Ga-Zn-O in the amorphous phase (Ga:Zn at. ratio 1:5), Zn atom (bonded to 4 O; 3.36 Å from the defect) at an O vacancy (charge 0; the missing O was bonded to 1 Ga and 3 Zn; nearest metals Zn at 1.5 Å, Zn at 1.6 Å, Zn at 1.6 Å, Ga at 2.6 Å and Zn at 3.2 Å)
functional: LAK on r2SCAN geometries
remark: such values missed their lab check; a learned potential made the glass
⁶⁷Zn quadrupolar coupling constant C_Q: 20.5 MHz